Computed values

SiO2 (P6222), -3.6% uniaxial strain along [1-100]; SevenNet-0 (machine-learned potential); total energy per atom referenced to zero strain 6.878 meV atom⁻¹; uniaxial stress (tension positive) -4.235 GPa
TaGe (No. 216); DFT-PBE; V/N 25.1 Å^3/atom
platinum diselenide, sheet, uniaxial strain ε_yy = -2.4%, y in-plane and ⊥ shortest lattice vector; hybrid DFT (HSE06); theoretical direct band gap 2.209 eV
ordered W₀.₅Mo₀.₅SSe, sheet; DFT-PBE; VBM depth below vacuum 5.39 eV
Cd7Se2Te5 (R3m); Stillinger-Weber (force field); stiffness matrix element C44 20.41 GPa; VRH Poisson's ratio 0.289; polycrystalline longitudinal sound velocity 3.586 km/s; polycrystalline transverse sound velocity 1.952 km/s; Debye temperature from elastic constants 204.0 K
HfMoC₂ (No. 123), using the TaMoC₂ cell parameters; DFT-PBEsol; lowest ω_opt(Γ) (< 0 if imaginary) 182.2 1/cm
HfNbC₂ (No. 123), biaxial ε_∥ = +0.8%, (100) plane; DFT-PBE; cell length c 4.589 Å; calculated density 10.23 g cm⁻³; average distance from each atom to its closest neighbor 2.286 Å; shortest center-to-vertex distance in the C coordination polyhedron 2.286 Å; distance from C to its farthest first-shell neighbor 2.295 Å; out-of-plane strain ε_⊥ for the (100) orientation -0.414 %
SiWO₅ (No. 107); DFT-PBE; formation energy -2.18 eV per atom
Ti₃AuC (No. 221); MACE-MPA-0 (machine-learned potential); B_0 177 GPa
MoWO₅ (No. 38); PBE+rVV10L; density of states within about 0.2 eV of the Fermi energy 0.323 states/eV per atom
Ag₅InSnSb (No. 25), +3% biaxial strain in (001), no Poisson relaxation; DFT-PBEsol (remark: doubtful); distance from Sn to its farthest first-shell neighbor 3.220 Å
BaCd₂P₂ (No. 164), -2.4% biaxial strain in (0001), no Poisson relaxation; DFT-PBE; average distance from each atom to its closest neighbor 2.750 Å; shortest center-to-vertex distance in the Ba coordination polyhedron 3.211 Å; distance from Ba to its farthest first-shell neighbor 3.211 Å
demicheleite-(Cl) (bismuth sulfochloride), under 6 GPa; hybrid DFT (HSE06); theoretical band gap 2.30 eV; vs experiment: BiSCl (SbSI type, Pnma) at ambient pressure: band gap 1.89 eV
TiZrC2 (P4/nmm); SevenNet-l3i5 (machine-learned potential) (remark: without LO-TO splitting); highest Γ-point phonon frequency 655 1/cm
C15 CaAl₂ (No. 227); revPBE; density of states within about 0.2 eV of the Fermi energy 0.455 states/eV per atom
nickel, under 12 GPa; DFT (LDA); net magnetization 0.60 μ_B/atom; vs experiment: Ni (fcc, Fm-3m) at ambient pressure: saturation moment per atom 0.6 μB